{"formula": "Al6Re", "sg": "Cmcm", "case": "0.2 at.% excess Re", "xc": "RPBE + dilute-defect thermodynamics", "remark": "the same calculation in r2SCAN missed its lab check on diffusion in compounds; a lower path may exist; may not be converged with the cell's size", "Q_eff for Re vacancy-mediated diffusion, ∥ b, 300 °C (E_f + Em) [eV]": 6.58}